Calculated properties

When Co on B's site in h-BN (space group P63/mmc) is calculated with HSE06 (remark: this method missed its lab check on levels), the zero phonon line (electron capture at charge 0) is 2.89 eV, the relaxation energy (electron capture at charge 0) is 0.50 eV, the mean phonon energy (electron capture at charge 0) is 132 meV, the classical barrier to nonradiative capture (electron capture at charge 0) is 2.89 eV, the emission peak if radiative (electron capture at charge 0) is 2.40 eV and the emission width at 300 K (electron capture at charge 0) is 0.61 eV.
We ran r2SCAN on an O atom (neighbours Ga at 1.88 Å (which has 4 O), Ga at 1.90 Å (4 O), In at 2.07 Å (4 O); 2.77 Å from the defect) at an O vacancy (charge +1; the missing O was bonded to 3 In; nearest metals In at 2.0 Å, In at 2.2 Å, In at 2.3 Å, Ga at 3.3 Å and Ga at 3.7 Å) in amorphous InGaZnO4 with a low mass density of 4.75 g cm⁻³ (remark: a learned potential made the glass; this form is never the stable one in HSE06) and found that its net s spin on the atom (in its PAW sphere) is 0.011 electrons and its net p spin on the atom (in its PAW sphere) is 0.052 electrons.
When a surface O atom (bonded to Si, and to Mo of the adsorbate; 0.4 Å below the adsorbate-free surface's top heavy atom) beside the adsorbed product of the step O-H* + MoCl5 → O-MoCl4* + HCl on low-cristobalite SiO2 (101) facet terminated by single silanols at 4.9/nm² (coverage 0.61 per nm²) is calculated with r2SCAN ΔSCF on r2SCAN+rVV10 geometries (remark: its lab check passed, but had no case like this; the product may have lower forms), the core-level O 1s binding energy (from the vacuum level of the adsorbate-free surface, calibrated to one measured line) is 538.59 eV, the core-level O 1s binding-energy shift (relative to the substrate's own line) is 0.62 eV, the initial-state part of the O 1s shift (relative to the substrate's own line) is 1.93 eV and the final-state (screening) part of the O 1s shift (relative to the substrate's own line) is -1.31 eV.
When a Si atom (bonded to 3 O at 1.61 to 1.66 Å and 1 Si at 2.52 Å; 1.2 Å from the defect's centre; 2.4 Å into the amorphous SiO2 from the Si0.75Ge0.25/SiO2 interface at the channel's upper face) at an O vacancy (charge 0; 2.2 Å into the amorphous SiO2 from the Si0.75Ge0.25/SiO2 interface at the channel's upper face) in a stack of HfO2/SiO2/Si0.75Ge0.25(001) (channel strained to Si) is calculated with HSE06 ΔSCF (remark: atoms' shifts narrowly missed their lab check; one small model of the interface; the alloy is an ordered stand-in; the frozen core made Si's shifts 12% too large in test molecules), the core-level Si 2p binding-energy shift (relative to the same atom without the defect) is -0.70 eV.
When the etch step *MoO2 + *Cl → MoO2Cl(g) (the Mo is an adatom, and takes Cl from the terrace) on Mo(110) whose terrace holds 5.4 Cl atoms per nm² (1.12 nm² cell) is calculated with r2SCAN+rVV10, the zero-point correction to the activation barrier (from the start of the path) is -0.01 eV.
When gaseous Zn(SH)2 (name: bis(sulfanyl)zinc) is calculated with ωB97M-V without VV10//ωB97X-D3(BJ), the dipole moment is 0.86 D.
We ran HSE06 on r2SCAN geometries (VASP) on Cd_Al at the ISF on the (111) plane in AlP (space group F-43m) (charge -1) (remark: not checked against measurements; uncertain by about 0.005 eV from the potential step across the fault) and found that its segregation energy (on the site nearest the fault plane, negative if bound, from the side of the polar fault on which the guest's energy is lower) is 0.003 eV and its segregation energy (on the lowest site near the fault, negative if bound, from the side of the polar fault on which the guest's energy is lower) is -0.021 eV.
We ran ωB97M-V//r2SCAN+rVV10 on acetylacetone (enol) adsorbed on hydroxylated monoclinic ZrO2(-111), with 4.5 bridging OH per nm² (coverage 0.75 per nm², reacted: split into C5H7O2 (on Zr) and H (on O), 1 O-H bond opened) (remark: not checked against measurements; other products may be lower) and found that its reactive adsorption energy from the gas (negative if exothermic) is -1.89 eV.
We ran RPBE on an epitaxial Rh monolayer with the in-plane lattice constant of its Ir(111) substrate (remark: the added element's arrangement is assumed) and found that its work function is 4.94 eV.
When decomposition of adsorbed CCHCHCHCO to adsorbed CHCHCHC and adsorbed CO on the Rh(111) surface is calculated with rev-vdW-DF2 (remark: this method missed its lab check), the activation barrier from the adsorbed reactant is 0.70 eV.
When the P–O complex (P(Si)–O(N)) in beta-Si3N4 (charge 0, on the N site with 3 Si at 1.73 Å) is calculated with r2SCAN (remark: such values missed their lab check; the frozen core may make Si's shifts 10 to 20% too large), the initial-state Si 2p binding-energy shift from the perfect crystal (mean over 3 atoms 2.8 Å from the defect's centre) is 0.12 eV, the initial-state Si 2p binding-energy shift from the perfect crystal (one atom 2.9 Å from the defect's centre) is 0.14 eV and the initial-state Si 2p binding-energy shift from the perfect crystal (mean over 2 atoms 3.3 Å from the defect's centre) is -0.02 eV.
We ran HSE06 on an N atom (bonded to 3 Si at 1.73 to 1.74 Å; 2.7 Å into the amorphous SiO2 from the interface) in a stack of (110) silicon with a nitrided SiO2 dielectric (remark: one small model of the interface) and found that its intrinsic-atomic-orbital (IAO) charge of N (ground state) is -1.14 e.
When one He atom in BPSG with an atomic ratio B:P:Si = 3:2:14 (modeled as Si28B6P4O75) (at one cell's lowest site, centred 2.97 Å from the nearest atom of the undisturbed glass, closest contact He to O 2.97 Å) is calculated with r2SCAN on r2SCAN+rVV10 geometries (remark: not checked against measurements; the glass is a bond-switching model), the solution energy (from the free gas, negative if bound) is 0.00 eV.
We ran TASK on a vacant N site near the interface of SiO2 on Si3N4 (6.2 Å into the amorphous Si3N4 from interface 2, at a site bonded to 3 Si) (remark: one site in one model; a metastable level in HSE06; the glass itself may hold the carrier; includes a wider rearrangement of the stack; not converged with the cell's size; the same calculation in HSE06 missed its lab check) and found that its transition level above valence band of amorphous Si3N4 (+3/+2) is 0.04 eV.
When an Al substitutional on Ge (Al(Ge)) in hexagonal GeO2 is calculated with r2SCAN with HSE06 band edges + a polaron self-interaction correction (remark: such peaks were too low in GaN; this method missed its lab check on levels), the emission peak if radiative (electron capture at charge 0) is 2.10 eV.
When I in place of one Al atom 2.2 Å below the Al/Ir-terminated IrAl(110) surface is calculated with r2SCAN+rVV10 on rescaled rev-vdW-DF2 geometries (remark: the same calculation in rev-vdW-DF2 missed its lab check on pure metals; metastable, as the impurity lies over 1 eV lower away from the site), the substitution energy (I taken from gaseous HI minus ½ H2, Al returned to solid Al) is 6.93 eV and the segregation energy (from the like site 4.4 Å deep, negative if this site is favored) is -1.30 eV.